When tetragonal NiTi [P4/mmm] is calculated with r2SCAN, the N(E) within ~0.2 eV of EF is 1.295 states/eV per atom, the avg. Fermi velocity vF is 3.402 10⁵ m/s and the relative energy E_rel vs. the CsCl-type polymorph is 22.65 meV per atom.